Simulation summary

Calculations on the (010) facet of orthorhombic nickel diantimonide in Pnnm (film 15.9 angstroms in thickness) with DFT-PBE yield a theoretical bandgap of 0.0 eV.